Simulation summary

At the LAK on r2SCAN geometries level, an O atom (bonded to 3 In and 1 Zn; 2.21 Å from the defect) at an O vacancy (charge +2; the missing O was bonded to 3 In and 1 Ga; nearest metals Ga at 2.1 Å, In at 2.4 Å, In at 2.4 Å, In at 2.6 Å and In at 3.1 Å) in reduced-density amorphous InGaZnO4 (ρ = 5.53 g cm⁻³) (remark: such values missed their lab check; a learned potential made the glass) shows a ¹⁷O quadrupole coupling C_Q (eQV_zz/h) of -2.20 MHz.